Q: What does TASK give for trigonal WMo2S5Te (P3m1) (remark: doubtful: the gap is so narrow that the bands may be crossed or inverted)?
A: The computed smallest direct gap is 0.768 eV.

Task: estimate the DFT-PBEsol result for orthorhombic Pt4CuAgGa2 (Cmmm) (remark: doubtful: the cell and its end members may not have kept one structure).
Answer: energy of mixing from Pt2CuGa and Pt2AgGa in the I4/mmm structure 10.47 meV/atom